## a free-standing (111) film of 5 cation layers cut from polar orthorhombic (Pca21) Hf0.5Zr0.5O2, polar axis c, Hf and Zr in alternate planes, with 1 × (O²⁻ added on the positive face and O²⁻ taken off on the negative face) per 45 Å² cell
one-shot HSE06 on r2SCAN+rVV10 orbitals and geometries results
remark: not checked against measurements; it may have no barrier to the lower form; only metastable; the k-mesh can miss a band edge
electron affinity of the P+ face measured from the bulk E_C: 3.56 eV
χ (bulk CBM, P⁻ surface): 0.61 eV

## slab model of the monoclinic HfO₂ (011) surface (P21/c, free-standing, 8 cation layers), 2-by-1 cell, both faces clean
r2SCAN+rVV10 results
remark: not checked against measurements; the k-mesh can miss a band edge
depth of the bulk conduction band minimum below the mean vacuum level of the two faces: 1.81 eV

## a free-standing (001) film of 4 cation layers cut from monoclinic (P21/c) ZrO2, with 2 H2O taken up on each face per 27 Å² cell
r2SCAN+rVV10 results
remark: not checked against measurements; sensitive to the arrangement of H; the k-mesh can miss a band edge
depth of the bulk conduction band minimum below the mean vacuum level of the two faces: 2.25 eV